[ωB97M-V//PBE0-D3(BJ)] gaseous IrCp(CO)(py), py: pyridine: ground-state spin multiplicity, M = 2S + 1 = 1
[CCSD(T)//ωB97X-D3(BJ)] the gas-phase dissociation CaO → Ca + O (remark: not checked against measurements): BDE(0 K) = 3.94 eV
[rev-vdW-DF2] deposition of MoSi2(s) from MoCl5(g) and 13/2 SiHCl3(g), releasing 9/2 SiCl4(g) and 13/2 HCl(g) (remark: this method missed its lab check, putting depositions too far uphill): reaction energy from total electronic energies = 0.38 eV, ΔG_rxn (200 °C, each gas at 1 bar) = -1.34 eV, ΔG_rxn (300 °C, each gas at 1 bar) = -1.67 eV, ΔG_rxn (400 °C, each gas at 1 bar) = -2.01 eV
[r2SCAN+rVV10 on rescaled PBEsol geometries] Cu (Fm-3m), step along [1-12] on the (110) surface, unreconstructed, one layer high (remark: not checked against measurements; not resolved from the numerical error): step interaction parameter A (E_int/L = A/w² for step length L and terrace width w) = -3 meV Å